First-principles data

## WTe2 [R3m], holes
HSE06+SOC results
thermopower S with 1e+18 carriers/cm³ at 600 K: 558 uV/K
thermopower S with 1e+19 carriers/cm³ at 600 K: 360 uV/K
thermopower S with 1e+20 carriers/cm³ at 600 K: 169 uV/K
thermopower S with 1e+21 carriers/cm³ at 600 K: 56 uV/K

## triclinic Y3BiO7 [P-1], electrons in the conduction band
HSE06+SOC results
thermopower S with 1e+18 carriers/cm³ at 600 K: -552 uV/K
thermopower S with 1e+19 carriers/cm³ at 600 K: -355 uV/K
thermopower S with 1e+20 carriers/cm³ at 600 K: -172 uV/K
thermopower S with 1e+21 carriers/cm³ at 600 K: -48 uV/K

## trigonal CaAlSiH [P3m1], hole carriers
HSE06+SOC results
thermopower S with 1e+18 carriers/cm³ at 600 K: 488 uV/K
thermopower S with 1e+19 carriers/cm³ at 600 K: 294 uV/K
thermopower S with 1e+20 carriers/cm³ at 600 K: 134 uV/K
thermopower S with 1e+21 carriers/cm³ at 600 K: 68 uV/K

## rhombohedral Bi3InS6 [R3m], hole carriers
HSE06+SOC results
thermopower S with 1e+18 carriers/cm³ at 600 K: 554 uV/K
thermopower S with 1e+19 carriers/cm³ at 600 K: 358 uV/K
thermopower S with 1e+20 carriers/cm³ at 600 K: 178 uV/K
thermopower S with 1e+21 carriers/cm³ at 600 K: 103 uV/K

## orthorhombic CsNa3P4O12·4H2O [Imm2], hole carriers
r2SCAN+SOC results
remark: The holes are so heavy that they may hop rather than move in bands, which the calculation assumes
thermopower S with 1e+18 carriers/cm³ at 600 K: 789 uV/K
thermopower S with 1e+19 carriers/cm³ at 600 K: 590 uV/K
thermopower S with 1e+20 carriers/cm³ at 600 K: 392 uV/K
thermopower S with 1e+21 carriers/cm³ at 600 K: 189 uV/K

## triclinic In2O(PO4) [P-1], electrons in the conduction band
r2SCAN+SOC results
thermopower S with 1e+18 carriers/cm³ at 600 K: -580 uV/K
thermopower S with 1e+19 carriers/cm³ at 600 K: -383 uV/K
thermopower S with 1e+20 carriers/cm³ at 600 K: -196 uV/K
thermopower S with 1e+21 carriers/cm³ at 600 K: -57 uV/K

## AlSiP [P3m1], electrons
r2SCAN+SOC results
thermopower S with 1e+18 carriers/cm³ at 600 K: -592 uV/K
thermopower S with 1e+19 carriers/cm³ at 600 K: -394 uV/K
thermopower S with 1e+20 carriers/cm³ at 600 K: -207 uV/K
thermopower S with 1e+21 carriers/cm³ at 600 K: -80 uV/K

## orthorhombic BiMg2O2(PO4) [Cmcm], electrons in the conduction band
HSE06+SOC results
thermopower S with 1e+18 carriers/cm³ at 600 K: -668 uV/K
thermopower S with 1e+19 carriers/cm³ at 600 K: -470 uV/K
thermopower S with 1e+20 carriers/cm³ at 600 K: -272 uV/K
thermopower S with 1e+21 carriers/cm³ at 600 K: -82 uV/K